DFT results

Crystal; Case; Theory; Result
first transition state encountered when aqueous F⁻ breaks the Si-O bond of Si(OH)3-OSi(OSiH3)3 (a cluster representing SiO2); "3 further explicit waters, etchant at 1 mol/L, associative path; at this point: Si-F forms"; ωB97M-V/SMD//B3LYP-D4; "Wiberg bond order (WBO) of the silicon–oxygen bond to the leaving group 0.67; IAO net charge q(Si) of the central atom 1.90 e; IAO-derived partial atomic charge on the O being displaced -1.02 e; Wiberg bond index of the forming Si–F bond 0.23"
SiF3-OSi(OH)2F dissolved in water; starting species, no attack yet on the dash-marked bond; ωB97M-V/SMD//B3LYP-D4; "Wiberg bond order (WBO) of the silicon–oxygen bond to the leaving group 0.77; IAO net charge q(Si) of the central atom 2.17 e; IAO-derived partial atomic charge on the O being displaced -1.03 e; energy of the highest occupied molecular orbital -12.473 eV; E(LUMO) (may correspond to a diffuse state) 0.453 eV"
the third transition state in the aqueous cleavage of the Si-O bond of Si(OH)3-OH by water; "3 further explicit waters, in pure water, associative path; at this point: 2 H transfers"; ωB97M-V/SMD//B3LYP-D4; "Wiberg bond order (WBO) of the silicon–oxygen bond to the leaving group 0.51; IAO net charge q(Si) of the central atom 1.87 e; IAO-derived partial atomic charge on the O being displaced -0.87 e"
third transition state in the aqueous cleavage of the Si-O bond of Si(OH)2F-OSiH3 (a cluster model of SiO2) by two HF; "3 further explicit waters, etchant at 1 mol/L, its parts already together, associative path; at this point: Si-O breaks and H transfer"; ωB97M-V/SMD//B3LYP-D4; "Wiberg bond order (WBO) of the silicon–oxygen bond to the leaving group 0.22; IAO net charge q(Si) of the central atom 2.01 e; IAO-derived partial atomic charge on the O being displaced -0.90 e"
first TS in the Si-O bond-breaking reaction of HF2⁻(aq) with the SiO2 model cluster Si(OH)3-OSi(OH)3; "no further explicit waters, etchant at 1 mol/L, associative path; at this point: Si-F forms"; ωB97M-V/SMD//B3LYP-D4; "Wiberg bond order (WBO) of the silicon–oxygen bond to the leaving group 0.62; IAO net charge q(Si) of the central atom 1.92 e; IAO-derived partial atomic charge on the O being displaced -1.04 e; Wiberg bond index of the forming Si–F bond 0.23"
first transition state in the aqueous cleavage of the Si-O bond of Si(OH)3-OHf(OH)3 (a cluster model of a silicate of Hf) by water (helped by H3PO4); "3 further explicit waters, etchant at 1 mol/L, associative path; at this point: Si-O forms and H transfer"; ωB97M-V/SMD//B3LYP-D4; "Wiberg bond order (WBO) of the silicon–oxygen bond to the leaving group 0.68; IAO net charge q(Si) of the central atom 1.86 e; IAO-derived partial atomic charge on the O being displaced -0.94 e; Wiberg bond index of the forming Si–O bond 0.46"
Si(CH3)3-OSiH3 dissolved in water; starting species, no attack yet on the dash-marked bond; ωB97M-V/SMD//B3LYP-D4; "Wiberg bond order (WBO) of the silicon–oxygen bond to the leaving group 0.70; IAO net charge q(Si) of the central atom 1.59 e; IAO-derived partial atomic charge on the O being displaced -1.01 e; energy of the highest occupied molecular orbital -10.222 eV; E(LUMO) (may correspond to a diffuse state) 1.002 eV"
intermediate in the aqueous cleavage of the Si-O bond of SiH2(OH)-OSiH3 (a cluster model of hydrogen silsesquioxane) by OH⁻; "3 further explicit waters, etchant at 1 mol/L, associative path; at this point: adduct"; ωB97M-V/SMD//B3LYP-D4; "Wiberg bond order (WBO) of the silicon–oxygen bond to the leaving group 0.47; IAO net charge q(Si) of the central atom 1.34 e; IAO-derived partial atomic charge on the O being displaced -1.03 e"
third transition state in the aqueous cleavage of the Si-O bond of Si(OH)3-OSn(OH)3 (a cluster model of a silicate of Sn) by HF with H3O⁺; "3 further explicit waters, etchant at 1 mol/L, its parts already together, associative path; at this point: Si-O breaks"; ωB97M-V/SMD//B3LYP-D4; "Wiberg bond order (WBO) of the silicon–oxygen bond to the leaving group 0.22; IAO net charge q(Si) of the central atom 1.95 e; IAO-derived partial atomic charge on the O being displaced -0.86 e"
the second intermediate in the aqueous cleavage of the Si-O bond of Si(OH)3-OPO(OH)2 (a cluster model of phosphosilicate glass) by water; "3 further explicit waters, in pure water, associative path; at this point: adduct"; ωB97M-V/SMD//B3LYP-D4; "Wiberg bond order (WBO) of the silicon–oxygen bond to the leaving group 0.40; IAO net charge q(Si) of the central atom 1.88 e; IAO-derived partial atomic charge on the O being displaced -0.98 e"
second intermediate in the aqueous cleavage of the Si-O bond of SiF3-OAs(OH)2 (a cluster model of arsenic-doped oxide) by HF2⁻; "3 further explicit waters, etchant at 1 mol/L, associative path; at this point: adduct"; ωB97M-V/SMD//B3LYP-D4; "Wiberg bond order (WBO) of the silicon–oxygen bond to the leaving group 0.51; IAO net charge q(Si) of the central atom 1.95 e; IAO-derived partial atomic charge on the O being displaced -0.88 e"
second intermediate in the aqueous cleavage of the Si-O bond of Si(OH)3-OCH3 (a cluster model of deposited SiO2) by HF2⁻; "3 further explicit waters, etchant at 1 mol/L, associative path; at this point: adduct"; ωB97M-V/SMD//B3LYP-D4; "Wiberg bond order (WBO) of the silicon–oxygen bond to the leaving group 0.30; IAO net charge q(Si) of the central atom 1.92 e; IAO-derived partial atomic charge on the O being displaced -0.58 e; Wiberg bond index of the newly formed Si–F bond 0.52"